{"formula": "Au2BiCu4Sn5", "sg": "P3m1", "case": "neutral copper vacancy (V_Cu) (next to 3 Bi, 2 Cu and 3 Sn), 36-atom cell", "xc": "SOGGA", "density of states within about 0.4 eV of the Fermi level [states/eV per atom]": 0.367}
{"formula": "L21 Fe2GaTi", "xc": "BEEF-vdW", "density of states within about 0.4 eV of the Fermi level [states/eV per atom]": 0.913, "spin polarisation near the Fermi level [%]": -59.10, "largest spin moment on one atom [μB]": 0.608}
{"formula": "CGe5Si2", "sg": "Pm", "case": "aluminum atom occupying a germanium lattice site (Al_Ge) (site 4 of 5), 10% Al", "xc": "HSE", "density of states within about 0.4 eV of the Fermi level [states/eV per atom]": 0.140}
{"formula": "Heusler GaPd2Sc", "case": "lead atom occupying a gallium lattice site (Pb_Ga), 12.5% Pb", "xc": "GGA-PBEsol", "density of states within about 0.4 eV of the Fermi level [states/eV per atom]": 0.498}
{"formula": "Pd20Te7", "sg": "R-3", "case": "Mn substituting for Pd (site 3 of 4), 1 in 20", "xc": "r²SCAN", "density of states within about 0.4 eV of the Fermi level [states/eV per atom]": 0.434, "spin polarisation near the Fermi level [%]": -2.60, "net spin moment of the cell [μB]": 4.567, "largest spin moment on one atom [μB]": 4.368}
{"formula": "Cu2O3Sr", "sg": "Cmmm", "xc": "r²SCAN+rVV10", "density of states within about 0.4 eV of the Fermi level [states/eV per atom]": 0.304}
{"formula": "Pt2Si", "sg": "P31m", "xc": "r²SCAN-L", "density of states within about 0.4 eV of the Fermi level [states/eV per atom]": 0.192}
{"formula": "CaCu2O3", "sg": "Pmmn", "xc": "vdW-DF", "remark": "doubtful: the average over energy may be far from the value at the Fermi level itself, and can even change the other way", "density of states within about 0.4 eV of the Fermi level [states/eV per atom]": 0.282}
{"formula": "Al3Ge2La", "sg": "P6_3/mmc", "xc": "GGA-PBEsol", "density of states within about 0.4 eV of the Fermi level [states/eV per atom]": 0.434}
{"formula": "CoSe2Zr6", "sg": "P31m", "case": "neutral hydrogen in an interstitial position (H_i), 27-atom cell", "xc": "mBEEF", "density of states within about 0.4 eV of the Fermi level [states/eV per atom]": 0.632}
{"formula": "MoRuV2", "sg": "P4/mmm", "case": "neutral vanadium vacancy (Vac_V), 32-atom cell", "xc": "HSE", "density of states within about 0.4 eV of the Fermi level [states/eV per atom]": 0.443}
{"formula": "AuPd8Sr3", "sg": "C2/m", "case": "neutral palladium vacancy (V_Pd) (6-fold site), 36-atom cell", "xc": "HSE", "density of states within about 0.4 eV of the Fermi level [states/eV per atom]": 0.355}
{"formula": "Zr3Au2In", "sg": "P4/mmm", "xc": "HSE12s", "density of states within about 0.4 eV of the Fermi level [states/eV per atom]": 0.760}
{"formula": "WPt6Au", "sg": "P4/mmm", "xc": "MS-B86bl", "density of states within about 0.4 eV of the Fermi level [states/eV per atom]": 0.725}
{"formula": "CuGa2MnRh2Ti2", "sg": "P-4m2", "case": "neutral rhodium on the copper site (Rh_Cu), 32-atom cell", "xc": "HSE", "density of states within about 0.4 eV of the Fermi level [states/eV per atom]": 0.247}
{"formula": "ErNi2P2", "sg": "I4/mmm", "xc": "v2-sregTM", "density of states within about 0.4 eV of the Fermi level [states/eV per atom]": 0.886, "spin polarisation near the Fermi level [%]": -61.68, "largest spin moment on one atom [μB]": 2.777}
{"formula": "C3Ge3Si4Sn2", "sg": "P1", "case": "neutral carbon vacancy (V_C) (next to 3 Si), 24-atom cell", "xc": "HSEsol", "density of states within about 0.4 eV of the Fermi level [states/eV per atom]": 0.147}
{"formula": "Ca3Ta3WN7Cl", "sg": "R3m", "case": "far pair", "xc": "r²SCAN", "density of states within about 0.4 eV of the Fermi level [states/eV per atom]": 0.260}
{"formula": "CaNi4Au8", "sg": "C2/m", "case": "Pt substituting for Au (14-fold site), 1 in 16", "xc": "r²SCAN+SOC", "density of states within about 0.4 eV of the Fermi level [states/eV per atom]": 0.780}
{"formula": "AsPb3Zr5", "sg": "P6_3/mcm", "xc": "LDA", "density of states within about 0.4 eV of the Fermi level [states/eV per atom]": 0.528}
{"formula": "NP-LaPdSn", "case": "zirconium atom occupying a lanthanum lattice site (Zr_La), 1 in 8", "xc": "r²SCAN", "density of states within about 0.4 eV of the Fermi level [states/eV per atom]": 0.610}
{"formula": "AlIr2Mo", "sg": "P4/mmm", "xc": "r²SCAN+SOC", "density of states within about 0.4 eV of the Fermi level [states/eV per atom]": 0.344}
{"formula": "Sr2Au4Al3Ge", "sg": "P-4m2", "xc": "r²SCAN+SOC", "density of states within about 0.4 eV of the Fermi level [states/eV per atom]": 0.393}
{"formula": "WMo2VS8", "sg": "P3m1", "xc": "r²SCAN+D3(BJ)", "density of states within about 0.4 eV of the Fermi level [states/eV per atom]": 0.103, "spin polarisation near the Fermi level [%]": -49.52, "largest spin moment on one atom [μB]": 0.947}